When cubic MnCoPtGa (F-43m) is calculated with LDA (remark: doubtful: it includes the strain energy of another functional's geometry), the enthalpy of formation is -0.26 eV/atom.

We ran r2SCAN on the (11-20) face of trigonal BaVAsO6 (P312) (film thickness 5.0 Å) and found that its surface energy per unit area is 0.22 J/m2.

When the (001) face of monoclinic Au3O4 (P21/c) (film thickness 8.1 Å) is calculated with HSE06, the computed VBM–CBM gap is 0.00 eV.

We ran DD-r2SCANH on neutral interstitial O in orthorhombic BaUSi2O8 (Cmcm) (calculated in a cell of 24 atoms) and found that its computed occupied-unoccupied gap is 2.987 eV and its maximum local spin moment is 1.439 μ_B.

When In substituting for Al (site 1 of 6) in Al2AsSb (Pm) (1 in 12) is calculated with r2SCAN0, the computed maximum bandgap in the neighbourhood of the Fermi energy is 2.099 eV and the computed occupied-unoccupied gap is 2.099 eV.

We ran LDA on Ge substituting for Al in Ca2Al2Se5 (P-3m1) (1 in 8) (remark: doubtful: the moment doesn't fit the electron count, so bands are partly filled on this k-mesh) and found that its total spin moment per cell is 0.556 μ_B and its maximum local spin moment is 0.126 μ_B.

When Fe substituting for Si (site 2 of 2) in SiO2 (Ibam) (1 in 12) is calculated with r2SCAN, the total spin moment per cell is 4 μ_B and the maximum local spin moment is 3.132 μ_B.

When rhombohedral KNaBeGeCl6 (R3) is calculated with HSE06, the volume is 29.4 Å³/atom.